| Formula | Case | Functional | Remark | Result |
|---|---|---|---|---|
| clean Ru(0001) | reaction HfCp(NMe2)3 → C11H22HfN3* + H* (by C-H scission; HfCp(NMe2)3 = (cyclopentadienyl)tris(dimethylamido)hafnium) at a full inhibitor layer of benzenethiol (bound by PhSH → C6H5S* + ½ H2; 1.9 per nm²), less one molecule per cell,, 1.57 nm² cell | rev-vdW-DF2//r2SCAN+rVV10 | not checked against measurements; the inhibitors move aside, over an unknown barrier | final-state energy with products adsorbed, relative to reactants at infinite separation -1.80 eV |
| bare (100) face of TiN | reaction RuO4 → RuO3* + O* at a full inhibitor layer of (dimethylamino)dimethyl(octyl)silane (bound by SiMe2(nOct)(NMe2) → SiC12H28N* + ½ H2; 1.1 per nm²), less one molecule per cell,, 1.78 nm² cell | optB88-vdW//r2SCAN+rVV10 | not checked against measurements; its electronic state is in doubt; other bonds change too | final-state energy with products adsorbed, relative to reactants at infinite separation -8.14 eV |
| HfO₂ (amorphous, bare surface) | reaction Ru(dmbd)(CO)3 → Ru(dmbd)(CO)2* + CO (Ru(dmbd)(CO)3 = tricarbonyl(2,3-dimethylbutadiene)ruthenium), 1.19 nm² cell | r2SCAN+rVV10 | not checked against measurements; one patch of a glass that a learned potential made | final-state energy with products adsorbed, relative to reactants at infinite separation -0.36 eV; reaction energy from the separated reactants to the separated products -0.28 eV |
| clean Cu(111) | reaction [C6H5N]H* + SiH2(NEt2)2 → [C6H5N]SiH2(NEt2)* + HNEt2 (SiH2(NEt2)2 = bis(diethylamino)silane) at a full inhibitor layer of aniline (bound by aniline → C6H6N* + ½ H2; 5.4 per nm²), less one molecule per cell,, 1.48 nm² cell | r2SCAN+rVV10 | not checked against measurements | final-state energy with products adsorbed, relative to reactants at infinite separation 1.61 eV; reaction energy from the separated reactants to the separated products 1.34 eV |
| bare W(110) | reaction SiH2I2 → SiH2I* + I* at a full inhibitor layer of aniline (bound by aniline → C6H6N* + ½ H2; 2.7 per nm²), less one molecule per cell,, 1.48 nm² cell | optB88-vdW//r2SCAN+rVV10 | not checked against measurements; its electronic state is in doubt | final-state energy with products adsorbed, relative to reactants at infinite separation -4.00 eV |
| amorphous SiO2 with 4.1 OH per nm² | reaction O-[C3H9Si]* + Ni(dmap)2 → O-Ni(dmap)* + [C3H9Si]dmap (Ni(dmap)2 = bis(1-dimethylamino-2-propoxo)nickel) at a full inhibitor layer of (dimethylamino)trimethylsilane (bound by SiMe3(NMe2) + H* → SiC3H9* + C2H7N; 2.8 per nm²), less one molecule per cell,, 1.45 nm² cell | HSE06-D3(BJ)//r2SCAN+rVV10 | not checked against measurements; its electronic state is in doubt; one patch of a glass that a learned potential made; the slab has a lower form | final-state energy with products adsorbed, relative to reactants at infinite separation 1.29 eV |
| amorphous Si₃N₄ with 4.3 NH₂ and 4.3 NH per 100 Å² of surface | reaction N-H* + Ir(MeCp)(chd) → N-Ir(MeCp)(chd·H)* (Ir(MeCp)(chd) = (1,3-cyclohexadiene)(methylcyclopentadienyl)iridium), 1.16 nm² cell | ωB97M-V//r2SCAN+rVV10 | not checked against measurements; its edge-sharing tetrahedra may be unusually reactive; one patch of a glass that a learned potential made; the slab has a lower form | ΔEr for forming the adsorbed products from the non-interacting reactants, with the surface annealed 0.12 eV |